{"formula": "SnIr2Ge", "sg": "Pmmn", "xc": "DFT (r2SCAN)", "hyperbolic window width [eV]": 0.00, "mean ε2 over 800–2500 nm (interband only, no Drude term)": 19}